DFT results

Crystal, Space group, System, Functional, Work function φ [eV]
IrV3Zr2(10-10) surface, "P6_3/mmc, no. 194", 13.3 Å film, HSE12s, 3.50